First-principles data

## Ti-substituted ZnO (P63mc, Zn-site dopant fraction 2.08%, dopant density 8.8×10²⁰ cm⁻³), periodic array of neutral dopants, at the undoped r2SCAN lattice, no spin-orbit coupling
TASK on r2SCAN geometries results
remark: not checked against measurements
total moment μ_tot per dopant: 0.26 Bohr magnetons
local magnetic moment of Ti: 0.26 Bohr magnetons
magnetization on the sites adjacent to Ti: -0.04 Bohr magnetons

## dissociation of adsorbed Co(CH2CHCH2)(CO)3 into adsorbed Co(CH2CHCH)(CO)3 and H on the Co/Si-terminated CoSi(100) surface
RPBE//rev-vdW-DF2 results
intrinsic activation energy of the surface step, from the adsorbed reactant: 0.28 eV
apparent activation barrier, referenced to the gas-phase reactant: 0.11 eV

## a single Al adatom on bare NiSi(010), in the setting Pnma, whose b is the shortest axis
transition-state theory on rev-vdW-DF2 with r2SCAN+rVV10's prefactor results
remark: the same calculation in r2SCAN+rVV10 missed its lab check on barriers; probably depends on the cell's size; the thin slab distorts; the surface is metastable, as it has a lower form
hopping rate per path in the second easiest direction at 25 °C: 6.4e-07 s⁻¹
hopping rate per path in the second easiest direction at 100 °C: 0.0045 s⁻¹
hopping rate per path in the second easiest direction at 250 °C: 110 s⁻¹
hopping rate per path in the second easiest direction at 400 °C: 29000 s⁻¹

## Mo-Mo contact between bcc (110) faces with interfacial C at 7.1 at/nm², listed from the bottom up, close-packed rows parallel
r2SCAN + Landauer transport results
remark: this method missed its lab check on sharp joins of pure metals; an idealized interface
RA product: 0.826 fΩ m²
average electron reflection coefficient: 48.9 %
ballistic Landauer conductance per unit area: 0.5918 ×10¹⁵ S/m²

## Be atom inserted into amorphous SiO2, mean over cells' lowest sites
HSE06 on r2SCAN geometries results
remark: not checked against measurements; a learned potential made the glass
charge-state transition level (0/2+) referenced to the VBM: 3.60 eV

## a-In–Ga–Zn–O with cation ratio In:Ga:Zn = 4:1:1, In atom (bonded to 5 O; 2.42 Å from the defect) at an O vacancy (charge +2; the missing O was bonded to 3 In and 1 Ga; nearest metals In at 2.2 Å, Ga at 2.2 Å, In at 2.4 Å, In at 2.7 Å and Zn at 3.0 Å)
HSE06 on r2SCAN geometries results
remark: such values missed their lab check, which had only other elements; a learned potential made the glass; includes a lasting rearrangement of the glass
nuclear quadrupole interaction constant C_Q(¹¹⁵In): 325 MHz

## the reaction MoI* → Mo* + I* on Mo/N-terminated β-Mo2N(001)
rev-vdW-DF2 results
remark: this method puts whole depositions too far uphill
energy change of the surface reaction, each species adsorbed on its own: -0.14 eV

## a-Ga-Zn-O (cation ratio Ga:Zn = 1:5), nearest metal to an H on metal at interstitial H (charge -1)
LAK ΔSCF on r2SCAN geometries results
remark: not checked against measurements; a learned potential made the glass; without the cell's charged background, about 0.2 eV higher per unit of positive charge; some sites include a lasting rearrangement of the glass; most sites probably have a lower form
ΔEB(Zn 2p) relative to the Zn average in the defect-free film (mean of 7 sites where the atom is Zn): 0.20 eV
ΔEB(Zn 2p) relative to the Zn average in the defect-free film (minimum of 7 Zn sites): -0.12 eV
highest zinc 2p binding-energy shift among the 7 sites occupied by zinc, with that element's mean in the defect-free film taken as zero: 0.49 eV